Hf₀.₅Zr₀.₅O₂:Ge,Ce (6.25 and 6.25 cat%, respectively) in the monoclinic P21/c phase, fully relaxed, single Hf₁₄Zr₁₄Ge₂Ce₂O₆₄ SQS | r2SCAN+rVV10 | mean Born effective charge of Ge 4.36 e | mean Born effective charge of Hf 5.19 e | mean Born effective charge of Zr 5.28 e | mean Born effective charge of Ce 5.49 e | mean Born effective charge of O -2.60 e